DFT results

According to PBEsol, Ta substituting for Cd in stannite Cu2CdGeSe4 (I-42m) (1 in 4) has a calculated HOMO-LUMO gap of 0.000 eV.

According to PBEsol, Y2CoZn (P4/mmm) has a minimum optical phonon frequency ω_min at the Γ point (imaginary modes negative) of 95.29 cm⁻¹.

According to HISS, neutral Zr on the Y site (Zr_Y) in Y2ScZr3N6 (C2/m) (36-atom cell) has an electronic density of states near the Fermi level (within about 0.4 eV) of 0.188 states/eV per atom.

According to HSE06, a Cu-for-Pd substitution (Cu_Pd) (site 2 of 3) in Lu3Pd4 (R-3) (1 in 16) has an electronic density of states near the Fermi level (within about 0.4 eV) of 0.395 states/eV per atom.